Calculated properties

Ag2Au6Mn [C2/m] (biaxially strained by +2.4% in the (100) plane) was studied in r2SCAN meta-GGA, where its net magnetic moment μ equals 0.50 μ_B/atom. VLuPO [Pmma] was studied in HSE06 hybrid DFT, where its net magnetic moment μ equals 0.00 μ_B/atom. FeB2 [P6/mmm] was studied in WC, where its net magnetic moment μ equals 0.21 μ_B/atom. Within r2SCAN meta-GGA, 1T-NiLi2O2 (magnetic configuration: parallel) is found to have a net magnetic moment μ of 0.40 μ_B/atom.